[r2SCAN+D3(BJ)] Sn₂WTaS₈ (P3m1), constrained to the TaWV₂S₈ lattice: near-Fermi-level density of states (DOS, window half-width ≈ 0.4 eV) = 0.250 states/eV per atom, C11 = 261.1 GPa, C12 = 94.44 GPa, C33 = 80.75 GPa, Poisson's ratio (Hill) = 0.344